Simulation summary

| crystal | space group | case | functional | remark | specific surface energy [J/m^2] |
|---|---|---|---|---|---|
| ZnCd<sub>2</sub>BeS<sub>4</sub> | R3m, rhombohedral | (11-20) face, slab thickness = 7.7 Å | PET-OMat-S (machine-learned potential) | - | 0.21 |
| Sn<sub>6</sub>Au<sub>2</sub>Pd | C2/m, monoclinic | (100) face, slab thickness = 10.1 Å | GGA-PBEsol | - | 0.74 |
| Y3Sb2Se | P-3m1 | (11-20) surface, 6.4 Å film | HSE | doubtful: it includes the strain energy of another functional's geometry | 1.08 |
| Zn<sub>5</sub>Pd<sub>6</sub>Hf | Cmmm, orthorhombic | (010) face, slab thickness = 6.0 Å | HSE | doubtful: it includes the strain energy of another functional's geometry | 1.34 |